Formula	Symmetry	Theory	Remark	Result
SrCd2O3	Immm	r²SCAN	-	directional harmonic mean hole mass ⟨1/mh*⟩⁻¹ 1.107 m₀
ZnSnSSe	Cm	GGA-PBEsol	-	directional harmonic mean hole mass ⟨1/mh*⟩⁻¹ 0.474 m₀; Hill shear modulus 5.38 GPa; Hill-averaged Young's modulus 14.17 GPa; Voigt-Reuss-Hill Poisson ratio ν_VRH 0.318; speed of sound (longitudinal, polycrystalline) 2.067 km s⁻¹
ordered Cs0.5Rb0.5NaSe	P4mm	r2SCAN+D3(BJ)	-	directional harmonic mean hole mass ⟨1/mh*⟩⁻¹ 1.153 m₀
Al3P2As	Pmm2	GGA-PBEsol	-	directional harmonic mean hole mass ⟨1/mh*⟩⁻¹ 0.413 m₀; Hill shear modulus 43.62 GPa; Hill-averaged Young's modulus 111.1 GPa; Voigt-Reuss-Hill Poisson ratio ν_VRH 0.274; HV (empirical estimate) 6.586 GPa
ordered LiMg0.25Zn0.75As	P-43m	GGA-PBEsol	-	directional harmonic mean hole mass ⟨1/mh*⟩⁻¹ 0.151 m₀; Hill shear modulus 41.57 GPa; Hill-averaged Young's modulus 100.3 GPa; highest zone-center phonon frequency of the computed cell 393.8 cm^-1; ΔE_mix vs. F-43m LiMgAs and F-43m LiZnAs 13.02 meV per atom; Voigt-Reuss-Hill Poisson ratio ν_VRH 0.207
LiIn2BiI6	R3	r²SCAN	-	directional harmonic mean hole mass ⟨1/mh*⟩⁻¹ 0.756 m₀
ordered ScBr0.5Cl2.5	P1	rVV10	-	directional harmonic mean hole mass ⟨1/mh*⟩⁻¹ 1.646 m₀; Hill shear modulus 9.12 GPa; Hill-averaged Young's modulus 23.30 GPa; highest zone-center phonon frequency of the computed cell 335.6 cm^-1; ΔE_mix vs. R-3 ScBr3 and R-3 ScCl3 2.136 meV per atom; Voigt-Reuss-Hill Poisson ratio ν_VRH 0.278
B4P3N	Imm2	rVV10	-	directional harmonic mean hole mass ⟨1/mh*⟩⁻¹ 0.341 m₀; highest zone-center phonon frequency of the computed cell 1127 cm^-1
Be2CdZnTe4	I-4	r²SCAN	-	directional harmonic mean hole mass ⟨1/mh*⟩⁻¹ 0.285 m₀
Cs2AuI	R-3m	WC	doubtful	directional harmonic mean hole mass ⟨1/mh*⟩⁻¹ 1.757 m₀
BaPtS6	P-1	MS2	doubtful	directional harmonic mean hole mass ⟨1/mh*⟩⁻¹ 1.288 m₀
InGa6P7	Imm2	GGA-PBEsol	-	directional harmonic mean hole mass ⟨1/mh*⟩⁻¹ 0.242 m₀; Hill shear modulus 49.05 GPa; Hill-averaged Young's modulus 122.6 GPa; Voigt-Reuss-Hill Poisson ratio ν_VRH 0.250; HV (empirical estimate) 7.406 GPa
MgZn2Hg3S5Se	Cm	GGA-PBEsol	-	directional harmonic mean hole mass ⟨1/mh*⟩⁻¹ 0.167 m₀; Hill shear modulus 19.35 GPa; Hill-averaged Young's modulus 52.67 GPa; highest zone-center phonon frequency of the computed cell 349.6 cm^-1; ΔE_mix vs. Cm MgZn5S5Se and Cm MgHg5S5Se 8.293 meV per atom; Voigt-Reuss-Hill Poisson ratio ν_VRH 0.361
NaKTe	P-62m	N12	-	directional harmonic mean hole mass ⟨1/mh*⟩⁻¹ 0.922 m₀
LiAl3As2Se2	P-4m2	mBJ	-	directional harmonic mean hole mass ⟨1/mh*⟩⁻¹ 0.578 m₀
CaSnWO6	P312	r²SCAN	doubtful	directional harmonic mean hole mass ⟨1/mh*⟩⁻¹ 4.030 m₀
RbNaCdSnS4	I-4	DFT-LDA	-	directional harmonic mean hole mass ⟨1/mh*⟩⁻¹ 0.799 m₀
Cs2TiIBr4Cl	I4mm	r2SCAN+D3(BJ)-ATM	-	directional harmonic mean hole mass ⟨1/mh*⟩⁻¹ 0.837 m₀; highest zone-center phonon frequency of the computed cell 314.9 cm^-1; ΔE_mix vs. I4/mmm Cs2TiBr4Cl2 and I4/mmm Cs2TiI2Br4 5.767 meV per atom
Ca3BSbO3	P6_3/mmc	GGA-PBEsol	-	directional harmonic mean hole mass ⟨1/mh*⟩⁻¹ 0.595 m₀; Hill shear modulus 43.53 GPa; Hill-averaged Young's modulus 106.8 GPa; C11 147.4 GPa; C12 43.45 GPa
CuAl3P2Se2	P-4m2	GGA-PBEsol	-	directional harmonic mean hole mass ⟨1/mh*⟩⁻¹ 0.509 m₀; Hill shear modulus 35.73 GPa; Hill-averaged Young's modulus 93.34 GPa; C11 138.8 GPa; C12 39.57 GPa
GaAl2As3	C222_1	rMGGAC	-	directional harmonic mean hole mass ⟨1/mh*⟩⁻¹ 0.284 m₀
Lu2SSe2	Immm	mTASK	-	directional harmonic mean hole mass ⟨1/mh*⟩⁻¹ 0.437 m₀
ordered Mg0.8Zn0.2Te	R3m	r²SCAN	-	directional harmonic mean hole mass ⟨1/mh*⟩⁻¹ 0.423 m₀
AgFe2IO6	R3	GGA-PBEsol	-	directional harmonic mean hole mass ⟨1/mh*⟩⁻¹ 1.374 m₀; C11 153.8 GPa; C12 90.86 GPa; C13 43.50 GPa; C33 91.66 GPa
CsLiNiF6	P312	SCAN	doubtful	directional harmonic mean hole mass ⟨1/mh*⟩⁻¹ 7.280 m₀
Au2InScSe3S	P1	r²SCAN	doubtful	directional harmonic mean hole mass ⟨1/mh*⟩⁻¹ 0.849 m₀
LiAgTaNbO6	R3	GGA-PBEsol	doubtful	directional harmonic mean hole mass ⟨1/mh*⟩⁻¹ 1.931 m₀
SnPtS4	P-3m1	rev-vdW-DF2	-	directional harmonic mean hole mass ⟨1/mh*⟩⁻¹ 1.217 m₀; Hill shear modulus 26.50 GPa; Hill-averaged Young's modulus 65.63 GPa; C11 156.8 GPa; C12 44.98 GPa
In2Al3PAs4	I-4m2	TASK	-	directional harmonic mean hole mass ⟨1/mh*⟩⁻¹ 0.267 m₀
MoInO4	Cmmm	MGGAC	-	directional harmonic mean hole mass ⟨1/mh*⟩⁻¹ 1.526 m₀; highest spin magnetic moment among all atomic sites 0.914 μB
AgZn2AlSe3S	Cm	GGA-PBEsol	-	directional harmonic mean hole mass ⟨1/mh*⟩⁻¹ 0.325 m₀; Hill shear modulus 24.57 GPa; Hill-averaged Young's modulus 65.63 GPa; highest zone-center phonon frequency of the computed cell 408.8 cm^-1; ΔE_mix vs. I-42m AgZn2AlSe4 and I-42m AgZn2AlS4 3.672 meV per atom; Voigt-Reuss-Hill Poisson ratio ν_VRH 0.336
Re2MoS3Se2Te	Cm	HSE06+D3(BJ)	-	directional harmonic mean hole mass ⟨1/mh*⟩⁻¹ 1.135 m₀